crystal	space group	system	theory	remark	result
HfO2	Pca21	Ta_Hf-La_Hf associate, charge -3, spin 1/2, about C1 symmetry, nucleus: Ta with 6 O at 2.00 to 2.39 Å and 1 Hf at 2.93 Å, part of the defect and with the most spin	PBEsol on HSE06 geometries	transition-metal guests' couplings missed their lab check; much of the isotropic part may be the PAW potential's error; the PAW potential made test molecules' isotropic parts too large; the electron may be partly the host's own; the orbital term is left out, and may be large; the isotropic part lacks core polarization	isotropic hyperfine interaction parameter for tantalum-181 -91.3 MHz
aqueous cleavage of the Si-O bond of Si(NH2)2(OH)-OSiH3 (a cluster model of silicon oxynitride) by HO2⁻ (keeping its O-O bond)	-	3 further explicit waters, etchant at 1 mol/L, associative path	ωB97M-V/C-PCM//B3LYP-D4	this method missed its lab check; the change with temperature is unreliable; probably overstates the barrier, as another protonated group would leave first	log10 of the reaction rate per bond in 1/s from the Eyring equation at 80 °C with 1 M etchant 3.5
CH2OH on the Ru(0001) surface at a cod precoverage of 1.3 molecules nm⁻²	-	1.59 nm² cell, cod: 1,5-cyclooctadiene	rev-vdW-DF2	-	closest C(ads)–Ru(surf) contact 2.12 angstrom; closest H(ads)–Ru(surf) contact 1.99 angstrom; closest O(ads)–Ru(surf) contact 2.29 angstrom; longest C–H bond in the adsorbed species 1.15 angstrom; length of the C–O bond in the adsorbed state 1.48 angstrom; length of the O–H bond in the adsorbed state 0.98 angstrom
rutile GeO2	-	N_O, net spin 1 μB at charge 0 and 0 μB at charge -1	HSE06	from an extrapolated curve; such barriers missed their lab check, and real ones can be far lower	classical thermal barrier for hole capture from the 1D configuration-coordinate model, starting charge state -1 0.26 eV
InP	P63mc	wurtzite structure, in tension along [2-1-10], other stresses relaxed	HSE06 on r2SCAN geometries	the same calculation in r2SCAN missed its lab check	ideal tensile strength (ITS) estimate at the critical strain from r2SCAN 12.2 GPa
amorphous In-Ga-Zn oxide (In:Ga:Zn = 3:1:1)	-	O atom (bonded to 2 In and 2 Zn; 3.79 Å from the defect) at an O vacancy holding one H (charge -1; as H on metal; the missing O was bonded to 2 In, 1 Ga and 1 Zn; nearest metals Zn at 2.0 Å, Ga at 2.1 Å, In at 2.3 Å, In at 2.5 Å and In at 3.2 Å)	r2SCAN	not checked against measurements; a learned potential made the glass; it may ionize in a larger cell; metals trap two of the electrons, and in HSE06 such forms are almost never as stable as charge +1; without the cell's charged background, about 0.2 eV higher per unit of positive charge; with the core hole its sign may differ	O 1s XPS binding energy shift (initial-state approximation) referenced to the mean of all O sites in the defect-free film 0.04 eV; O 1s binding energy shift without final-state effects, relative to the same atom in the absence of the defect -0.03 eV
hydroxylated anatase TiO2(001) at a terminal OH coverage of 4.7 nm⁻²	-	surface Ti atom (bonded to 6 O; 1.4 Å below the adsorbate-free surface's top heavy atom; one of 2 alike) beside intact adsorbed HfF4, coverage 0.78 per nm²	HSE06 ΔSCF on r2SCAN+rVV10 geometries	its lab check passed, but had no case like this; the real surface's full reconstruction is left out; its calibration, in a metal, may not carry over; less sure for a transition metal in a compound	E_B(Ti 2p3/2) (adsorbate-free surface E_vac = 0, calibrated to one experimental line) 463.70 eV
NbN	P-6m2	Ga diffusion by exchange with a vacancy, on N's site, paired with a vacancy of N	RPBE on r2SCAN geometries	not checked against measurements	solute–vacancy binding enthalpy at 0 K (positive when the pair is bound) 0.49 eV
reaction Ti(CH3CH(CH3)O)4* → Ti(CH3CH(CH3)O)3* + CH3CH(CH3)O* on Si-terminated C54-TiSi2(111) precovered with 7.7 CH3 per nm²	-	1.82 nm² cell	harmonic transition-state theory on RPBE//rev-vdW-DF2	the surface itself rearranges; an adsorbed state may be short-lived; the layer rearranges into a higher form than its reference, and a lower one may exist; a lower path, on which other bonds change too, may exist; may be too fast, as any rise to the separated fragments isn't counted; the reactant is unbound in this method, so this means little	lg(k_fwd/s⁻¹) at 200 °C -44.7; lg(k_fwd/s⁻¹) at 300 °C -35.3; lg(k_fwd/s⁻¹) at 400 °C -28.7
Os	P63/mmc	in tension along [10-10], other stresses relaxed	r2SCAN	past the first instability in r2SCAN	shortest interatomic distance d(Os–Os) at the highest stress for pairs that were neighbours before straining 2.63 angstrom; longest Os–Os bond length at peak stress (bonds as defined in the unstrained crystal) 3.09 angstrom
PtAl2	Fm-3m	isolated 1.67 nm thick (100) slab, 11 atomic layers, both faces Al-terminated, 300 K, current along [011]	r2SCAN	not checked against measurements	Sharvin conductance per unit width with E_F shifted by -0.2 eV 16.3 G₀/nm; Sharvin conductance per unit width with E_F shifted by -0.1 eV 16.2 G₀/nm; Sharvin conductance per unit width with E_F shifted by +0.1 eV 16.0 G₀/nm; Sharvin conductance per unit width with E_F shifted by +0.2 eV 15.8 G₀/nm
zincite (ZnO)	-	Fe_i, charge +2, 4 unpaired electrons, no free-carrier scattering, 1e20 defects/cm³	r2SCAN + T-matrix and Boltzmann transport	this method missed its lab check on dopants that give free carriers; the defect's scattering is probably a little low; leaves out scattering by the defect's spin or reorientation	defect contribution to the mean phonon scattering rate at 1.5 THz 27 ns⁻¹; defect contribution to the mean phonon scattering rate at 2 THz 51 ns⁻¹; defect contribution to the mean phonon scattering rate at 3 THz 95 ns⁻¹; defect contribution to the mean phonon scattering rate at 4 THz 100 ns⁻¹